DFT results

compound  symmetry  case  functional  remark  result
Sr3V1.5Mn0.5O7  I4/mmm  randomly substituted solid solution  r2SCAN+U  -  mean nearest neighbour distances (V–O) 1.92 Å; mean nearest neighbour distances (Mn–O) 1.98 Å
apatite-type Sr10(PO4)6S  -  neutral V_P, in the phosphorus-rich limit  DFT-r2SCAN  -  formation energy 13.17 eV
tetragonal Mg2B24C  P-4n2  V_C, Δμ at the growth limit of lowest defect ΔH_f  r2SCAN with HSE06 band edges  further charges may be stable  formation energy with Fermi level at valence band top (charge +2) 1.35 eV; formation energy with Fermi level at valence band top (charge +1) 2.33 eV; formation energy with Fermi level at valence band top (charge 0) 3.23 eV; formation energy with Fermi level at valence band top (charge -1) 4.29 eV; formation energy with Fermi level at valence band top (charge -2) 6.77 eV; formation energy with Fermi level at valence band top (charge -3) 9.17 eV
Ta3N5  Cmcm  Si on N's site, site 8f at 0 0.31 0.07  r2SCAN with HSE06 band edges  -  unpaired electrons (charge +3) 0.00; unpaired electrons (charge +2) 1
α-GeTe  R3m  B on Te's site, in the growth that favours it most  r2SCAN+rVV10 with HSE06 band edges  -  formation energy with Fermi level in mid gap 2.05 eV
Y5Sb4S  I4/m  (001) surface, ending in Y5Sb4S over Y5Sb4S  r2SCAN+rVV10  -  tensile surface stress averaged over directions 1.2 N/m
X1-Lu2SiO5  -  Mg_Lu, 4e site, x = 0.03, y = 0.12, z = 0.23, in the growth limit that most favours the defect  r2SCAN with HSE06 band edges  further charges may be stable  formation energy with Fermi level in mid gap -0.26 eV
monoclinic GeSi2O6  C2/c  Ge_i  DFT-HSE06  further charges may be stable  transition level above valence band (+2/0) 2.94 eV; transition level below conduction band (+2/0) 3.69 eV